Simulation summary

| compound | symmetry | system | method | remark | result |
|---|---|---|---|---|---|
| monoclinic Fe₈ZnBa₇As₁₆O₄₄ | Pm, no. 6 | - | r2SCAN+U | - | volume per atom 16.1 Å^3/atom |
| tetragonal SnInScHgS₆ | I4₁md, no. 109 | - | r2SCAN+rVV10 | - | formation energy per atom -0.92 eV/atom |
| CsNdSe2 | P63/mmc | - | HSE06 | 4f levels left out | calculated minimum direct band gap 3.16 eV; bandgap calculated with spin–orbit coupling (SOC) 2.48 eV |
| rhombohedral Zn₉Ge₈Ta₂O₃₀ | R3, no. 146 | - | an optimally tuned hybrid (PBE-based) | - | tuned amount of Fock exchange in the short range 26.8 %; second central moment of the Wannier function used in the tuning procedure 0.97 Å² |
| (10-10)-oriented hexagonal GaHf₅Ge₃ surface | P6₃/mcm, no. 193 | - | r2SCAN | - | surface formation energy 1.68 J m⁻² |
| Ge2MoN4 | P-6m2 | carriers: electrons | HSE06 with spin-orbit coupling where it matters, at 300 K | - | conduction-band DOS effective mass from HSE06 0.81 m0 |
| orthorhombic BeZnS₂ | Pca2₁, no. 29 | - | r2SCAN | - | shear modulus 50 GPa; elastic modulus (E) 125 GPa |
| Ag2TeO4 | Pbcn | - | r2SCAN | - | calculated bandgap 0.00 eV |